{"formula": "cubic Br₁₂Cs₄KMn₃", "sg": "Im3̄m, No. 229", "xc": "r2SCAN+U+rVV10", "electronic DOS at the Fermi energy [per eV per atom]": 0.32}
{"formula": "Mn2FeAl", "sg": "Pmm2", "xc": "r2SCAN", "electronic DOS at the Fermi energy [per eV per atom]": 0.53}
{"formula": "orthorhombic Hf₄MnN₂", "sg": "Cmcm, No. 63", "xc": "r2SCAN", "electronic DOS at the Fermi energy [per eV per atom]": 0.39}
{"formula": "tetragonal AlGaNi₄Ti₂", "sg": "P4/mmm, No. 123", "xc": "r2SCAN", "electronic DOS at the Fermi energy [per eV per atom]": 0.82}